DFT results

HISS gives near-interface Zn_Hf in an a-HfO$_{2}$/a-In$_{3}$GaZn$_{2}$O$_{8}$ stack (5.8 Å into the amorphous HfO2 from interface 2, at a site bonded to 6 O) (remark: one site in one model; shallow levels aren't counted) a stable charge with the Fermi level at the VBM of amorphous In3GaZn2O8 of 0.00 e and a stable charge with the Fermi level at the CBM of amorphous In3GaZn2O8 of -2 e. HISS predicts that an In vacancy with added 2 H near the interface of amorphous Al2O3 on amorphous In3GaZn2O8 (2.3 Å into the amorphous In3GaZn2O8 from interface 1) (remark: one site in one model; shallow levels aren't counted) has a stable charge with the Fermi level at the VBM of amorphous In3GaZn2O8 of 2 e and a stable charge with the Fermi level at the CBM of amorphous In3GaZn2O8 of -1 e.